In3N2P (#146), neutral P monovacancy (V(P)) (site 1 of 2), 24 atoms per supercell, pure elements as reference | rev-vdW-DF2 (remark: doubtful: it includes the strain energy of another functional's geometry) | formation energy E_f: 1.3 eV
ordered AlP0.8Sb0.2 (#8), neutral P monovacancy (V(P)) (site 3 of 4), 30 atoms per supercell, pure elements as reference | LDA (remark: doubtful: it includes the strain energy of another functional's geometry) | formation energy E_f: 4.4 eV
Cs2SiH6 (#225), neutral Cs monovacancy (V(Cs)), 36-atom host supercell | r²SCAN | total magnetization of the cell: 1 Bohr magnetons | maximum site-projected spin moment: 0.033 Bohr magnetons
Sr2GeO4 (I4/mmm), neutral Sr vacancy, 35-atom cell, from the pure elements | r²SCAN (remark: doubtful: it includes the strain energy of another functional's geometry) | formation energy E_f: 9.2 eV
ZrPtSi2 (#63), As on the Si site (As(Si)) (3-fold site), substitution level 1/36 | LDA | density of states within about 0.4 eV of the Fermi energy: 0.262 states/eV per atom
TaAs (I41md), Hf substituting for Ta, 1 in 18 | r²SCAN+D3(BJ)-ATM (remark: doubtful) | energy of substitution: -0.8 eV
GdCuCd(10-10) surface (#189), 19.2 Å slab | GGA-PBEsol | work function Φ: 3.2 eV
Zr2ZnAl(010) surface (#38), 6.7 Å slab | HSE06 (remark: doubtful: it includes the strain energy of another functional's geometry) | surface energy σ: 1.8 J/m²
Sc2Nb2Fe2Si3Ge (#8) | r²SCAN+rVV10 | formation enthalpy: -0.5 eV atom⁻¹
Nb5Ge (#65) | GGA-PBEsol | volume per atom: 17 Å³/atom
Cs2TcBr4I2 (I4/mmm), (100) surface, 11.7 Å film | rev-vdW-DF2 (remark: doubtful: it includes the strain energy of another functional's geometry) | surface energy σ: 0.2 J/m²
AgAu7CuSn2 (#8) | WC (remark: doubtful: it includes the strain energy of another functional's geometry) | formation enthalpy: 0.0 eV atom⁻¹
Ba3Sn8Bi (#156) | HSE06 | formation enthalpy: -0.4 eV atom⁻¹
pyrite-type palladium difluoride, In on the Pd site (In(Pd)), substitution level 1/8 | GGA-PBEsol | energy of substitution: -3.8 eV
KBr2 (#12) | GGA-PBEsol | volume per atom: 40 Å³/atom
VFeGa(110) surface (#107), 18.1 Å slab | HSE03 | calculated electronic band gap: 0.0 eV